DFT results

compound; space group; system; functional; remark; ordinary weak-field Hall coefficient at 295 K (negative if electron-like) (field along a) [×10⁻¹⁰ m³/C]; ordinary weak-field Hall coefficient at 295 K (negative if electron-like) (field along c) [×10⁻¹⁰ m³/C]; ordinary weak-field Hall coefficient at 295 K (negative if electron-like) (averaged over directions) [×10⁻¹⁰ m³/C]
LaRhSi3; No. 107; DFT-r2SCAN optimised crystal structure; HSE06 + Boltzmann transport with a constant mean free path; the same calculation in r2SCAN missed its lab check; 0.143; 2.45; 0.913